Calculated properties

formula, case, functional, Seebeck coefficient at 900 K (doping 1e+18 per cm³) [μV/K], Seebeck coefficient at 900 K (doping 1e+19 per cm³) [μV/K], Seebeck coefficient at 900 K (doping 1e+20 per cm³) [μV/K]
post-perovskite sodium magnesium fluoride, conduction electrons, HSE06 + SOC, -557, -360, -174